DFT results

Crystal; Symmetry; System; Functional; Remark; Result
monoclinic HfO2; P21/c; interstitial H next to interstitial O, net spin 1 μB at charge +2 and 0 μB at charge +1, in a metastable form at charge +1; HISS; "the pair isn't bound at some charges; one charge is only metastable; such values missed their lab check"; E_em^vert (e⁻ capture, initial q = +2) 3.52 eV
A-type lanthana; -; C(O) defect, μ_tot(q = +3) = 1 μB, μ_tot(q = +2) = 2 μB, q = +3 in a metastable atomic configuration; HSE06 hybrid DFT; "one charge is never the lowest (negative U); such energies were too low in their lab check"; "E_em^vert (e⁻ capture, initial q = +3) 2.07 eV; vertical photoionization energy for electron emission from charge state +2 4.43 eV"